{"formula": "amorphous Ga-Zn oxide (Ga:Zn = 1:5)", "case": "O atom (neighbours Ga at 2.03 Å (which has 5 O), Zn at 2.03 Å (4 O), Zn at 2.07 Å (4 O), Zn at 2.12 Å (4 O)), defect-free, quenched sample 6, 1 eV broadening, energy scale calibrated to ZnO's measured peak", "xc": "r2SCAN with half a core hole", "remark": "not checked against measurements; a learned potential made the glass", "σ_peak (O K-edge absorption, 1st of 2 peaks) [Mb]": 1.30, "maximum cross-section σ_max of O K-edge absorption peak 2 of 2 [Mb]": 0.68}
{"formula": "amorphous In-Zn oxide (In:Zn = 2:1)", "case": "O atom (neighbours Zn at 2.12 Å (which has 4 O), In at 2.12 Å (6 O), In at 2.19 Å (6 O), In at 2.30 Å (6 O)), defect-free, quenched sample 6, 1 eV broadening, energy scale calibrated to ZnO's measured peak", "xc": "r2SCAN with half a core hole", "remark": "not checked against measurements; a learned potential made the glass", "σ_peak (O K-edge absorption, 1st of 3 peaks) [Mb]": 1.22, "maximum cross-section σ_max of O K-edge absorption peak 2 of 3 [Mb]": 1.07, "maximum cross-section of the 3rd of 3 peaks in the O K-edge absorption spectrum [Mb]": 0.65}